Simulation summary

According to PBEsol ΔSCF on r2SCAN geometries, a substitutional nitrogen impurity at the selenium site adjacent to a hydrogen interstitial in zinc selenide (ZnSe) (charge 0, atom: N with 1 H at 1.03 Å and 3 Zn at 1.98 to 1.99 Å, part of the defect) (remark: such values missed their lab check) has a core-level N 1s binding-energy shift (relative to N on Se's site at charge -1) of 0.94 eV.

According to r2SCAN ΔSCF on r2SCAN+rVV10 geometries, a Cl atom (bonded to Cl) of intact adsorbed Cl2 on bare AlN(10-10) (coverage 1.08 per nm²) (remark: not checked against measurements; at best metastable, as a reacted form is lower) has a core-level Cl 2p3/2 binding-energy shift (relative to Cl bonded to Cl in gaseous Cl2) of -5.67 eV, an initial-state part of the Cl 2p3/2 shift (relative to Cl bonded to Cl in gaseous Cl2) of -2.63 eV and a final-state (screening) part of the Cl 2p3/2 shift (relative to Cl bonded to Cl in gaseous Cl2) of -3.04 eV.

According to optB88-vdW//rev-vdW-DF2, the reaction AlCpCl* → AlCl* + (Cp)* on Al-terminated NiAl(100) (remark: the same calculation in rev-vdW-DF2 missed its lab check; an adsorbate's ring lies on the surface, and has nearly left its metal) has an activation barrier from the adsorbed reactant of 1.05 eV.

According to r²SCAN, Co substituting for W at the (211) twin boundary in C11b WSi2 (most stable site, one solute atom per 0.85 nm²) has a shortest Co-Si distance from the solute of 2.39 Å, a shortest Co-W distance from the solute of 2.99 Å, a Bader charge of the Co solute of -0.26 e, a Hirshfeld magnetic moment of the Co solute of 0.17 μB and a Voronoi volume of the Co solute of 13.1 Å³.

At the r2SCAN+rVV10 level, the band of the Si-Cl stretch of Cl bonded to Si (mixed with the Si-Si stretch of Si bonded to three Cl and Si; the higher in wavenumber of 2 such; one mode per cell) at the reacting site after the step O-Si(SiCl3)Cl2* + H2O → O-Si(SiCl3)Cl(OH)* + HCl (earlier: Si2Cl6 binds at O-H and loses Cl as HCl; SiCl3 = trichlorosilyl) on a-InGaZnO₄ (6.9 OH/nm²) (1.2 nm² cell) (remark: one small patch, and a learned potential made the glass; the product may have lower forms) shows a mean length of the stretching bonds of 2.043 Å, a Cartesian force constant between the bond's two atoms (along the bond) of 15.6 eV/Å² and a share of the named motion in the band of 43 %.

According to PBEsol ΔSCF on HSE06 geometries, an N atom (bonded to 2 Al at 1.83 to 1.84 Å and 2 Ga at 1.91 to 2.20 Å; 2.5 Å from the defect's centre; 1.5 Å into the Al0.25Ga0.75N from the interface at the N face (000-1) of Al0.25Ga0.75N) at an N vacancy (charge -1; 3.3 Å into the Al0.25Ga0.75N from the interface at the N face (000-1) of Al0.25Ga0.75N) in a stack of polar-oriented Al₀.₂₅Ga₀.₇₅N with Si₃N₄ overlayers (remark: atoms' shifts narrowly missed their lab check; one small model of the interface) has a core-level N 1s binding-energy shift (relative to the mean line inside the Al0.25Ga0.75N without the defect) of -1.30 eV, an initial-state part of the N 1s shift (relative to the mean line inside the Al0.25Ga0.75N without the defect) of -1.25 eV and a final-state (screening) part of the N 1s shift (relative to the mean line inside the Al0.25Ga0.75N without the defect) of -0.05 eV.

According to r2SCAN+rVV10, the (10-10) surface of SnS2 in P-3m1 (1T polytype, 15.9 Å slab, relaxed in the 1×1 cell, cut between atomic planes 1.06 Å apart, with S outermost on both sides, for the Sn atom 1.36 Å below the outermost atom) has an outward displacement from the bulk site of -0.04 Å, a lateral displacement from the bulk site of 0.29 Å, a Bader charge of 1.60 e and a shortest Sn-S distance of 2.455 Å.

According to r2SCAN with semicore states, an O atom (bonded to 1 In and 2 Ga at 1.83 to 2.09 Å) in amorphous indium-gallium oxide (3:1 In:Ga) (defect-free, quenched sample 7) (remark: such values missed their lab check; a learned potential made the glass) has a quadrupole coupling C_Q of ¹⁷O of 5.10 MHz.

At the RPBE//r2SCAN+rVV10 level, the ligand transfer F* + SOCl2 → Cl* + SOFCl, which hands Cl to a top Zn atom (originally bonded to 5 F) on ZnF2(110) (1.65 nm² cell) (remark: r2SCAN+rVV10 missed its lab check on barriers; a lower path may exist; a more strongly bound state lies off this path) shows an overall barrier (largest rise from any state to a later one, desorption included) of 0.66 eV.

According to r2SCAN on HSE06 geometries, a substitutional fluorine impurity at the oxygen site adjacent to the oxygen vacancy in hexagonal lanthanum oxide in P-3m1 (charge -2, spin 3/2, on the O site with 6 La at a mean 2.73 Å and the O site with 4 La at a mean 2.39 Å, about Cs symmetry, nucleus: O with 4 La at 2.35 to 2.46 Å, 5.98 Å from the atom with the most spin) (remark: the ground state is unsure) has a quadrupole coupling eQVzz/h of ¹⁷O of -0.43 MHz and a net spin on the atom (in its Voronoi cell) of 0.007 electrons.

According to r²SCAN, a substitutional calcium impurity at the lanthanum site adjacent to a substitutional silicon impurity at the aluminum site in rhombohedral lanthanum aluminate (charge 0, atom: Si with 6 O at 1.79 to 1.83 Å, part of the defect) has a Bader charge of Si (ground state) of 3.22 e.

At the rev-vdW-DF2 level, an isolated Co adatom on clean β-Si₃N₄(0001) (remark: the same calculation in r2SCAN+rVV10 missed its lab check on barriers; the adatom is metastable, as it's lower once it enters or rearranges the surface; the surface is metastable, as it has a lower form) shows a hopping diffusion barrier in the easiest direction of 1.479 eV.

At the binary-encounter-Bethe (BEB) theory on G0W0 levels//ωB97X-D3(BJ) level, gaseous PtHMe3 (name: hydridotrimethylplatinum) (remark: not checked against measurements) shows an electron-impact ionization rate coefficient (Maxwellian electrons, kT = 2 eV) of 7e-16 m³/s, an electron-impact ionization rate coefficient (Maxwellian electrons, kT = 3 eV) of 4.9e-15 m³/s, an electron-impact ionization rate coefficient (Maxwellian electrons, kT = 5 eV) of 2.9e-14 m³/s and an electron-impact ionization rate coefficient (Maxwellian electrons, kT = 10 eV) of 1.4e-13 m³/s.

According to optB88-vdW//rev-vdW-DF2, SiCl₃ on Mo₃Si(110) with Si termination and an F precoverage of 14.8 per nm² (1.35 nm² cell) (remark: the same calculation in rev-vdW-DF2 missed its lab check on clean surfaces; the surface itself rearranges; the layer rearranges into a higher form than its reference, and a lower one may exist; the layer has a lower arrangement that the search missed; may include a further rebuilding of the surface) has a formation energy (against HCl(g), SiH4(g) and H2(g)) of -2.71 eV and a change in adsorption energy from the clean surface (positive if weaker) of 1.11 eV.

At the RPBE on r2SCAN geometries level, dissolved Mn in titanium diboride (TiB₂) in P6/mmm (rich limits set by the pure elements or spontaneous vacancies, ignoring other compounds) (remark: the same calculation in r2SCAN missed its lab check; may not be converged with the cell's size; this route is in doubt) shows an equilibrium activation energy of diffusion by Ti vacancies, from its most stable site (Ti-rich) of 9.97 eV and an equilibrium activation energy of diffusion by Ti vacancies, from its most stable site (B-rich) of 6.87 eV.

At the r²SCAN level, PtSi in Pnma (MnP-type structure, axes b < a < c, in tension along [001], other stresses relaxed) (remark: not checked against measurements; in r2SCAN the structure is unstable, or nearly so, even before it's strained; earlier instabilities weren't tested) shows an engineering tensile strain at the peak stress of 12.5 %.